When NaAu3SnTe4 (space group P-43m) is calculated with SevenNet-l3i5 (machine-learned potential), the heat of formation is -0.14 eV atom⁻¹. We ran hybrid DFT (HSE06) on KLuO2 (space group P63/mmc) and found that its heat of formation is -2.83 eV atom⁻¹. We ran DFT (PBEsol) on Zn3Se2Te (space group Pmm2) and found that its heat of formation is -0.56 eV atom⁻¹. We ran DFT (PBEsol) on chalcopyrite AgAlS2 (space group I-42d) and found that its heat of formation is -0.77 eV atom⁻¹. We ran r2SCAN+D3(BJ)-ATM+SOC on BaAgAu2Ga (space group I-4m2) and found that its heat of formation is -0.48 eV atom⁻¹. When Ta3VRh4 (space group I4/mmm) is calculated with r2SCAN+rVV10 (remark: doubtful: it includes the strain energy of another functional's geometry), the heat of formation is -0.46 eV atom⁻¹. We ran SCAN on CaRuSi2 (space group P4/mmm) and found that its heat of formation is -0.43 eV atom⁻¹. We ran PET-OMat-S (machine-learned potential) on Na2GeCl4 (space group Cmmm) and found that its heat of formation is -1.54 eV atom⁻¹.